DFT results

We ran MS0 on ordered K0.75Rb0.25ClF (Amm2, No. 38) and found that its alloy formation enthalpy from the I4/mmm parent compounds RbClF and KClF is 4.699 meV/atom.